Simulation summary

Zn3V/a-SiO2 gate stack by r2SCAN with HSE06 band edges (remark: a learned potential made the glass; doubtful) -> p-SBH 5.206 eV
largely disordered Tc3Ba/a-Al2O3 gate stack, with 7 interfacial O atoms per nm² by r²SCAN (remark: a learned potential made the glass; this method failed its lab check) -> EWF 3.113 eV
P63/mmc ZrNi3(0001) on a C2/m Y2Si2O7(010) substrate by r2SCAN+rVV10 -> shortest film–substrate distance 2.07 Å, interface dipole barrier 2.61 eV
Pnma LaFeO3(100) on a F-43m InAs(110) substrate by r2SCAN+rVV10 with HSE06 band edges -> valence band offset of the film with respect to the substrate -2.02 eV, conduction band offset of the film with respect to the substrate 1.35 eV